First-principles data

Task: estimate the rev-vdW-DF2 result for surface-bound Ru(c-CH2CHCHCHCHCH) on Ru (10-11).
Answer: minimum Ru-Ru bond length between adsorbate and surface 2.30 Å, minimum adsorbate–surface C–Ru distance 2.16 Å, length of the longest C-C bond within the adsorbed species 1.53 Å and Ru–C bond length in the adsorbate 2.13 Å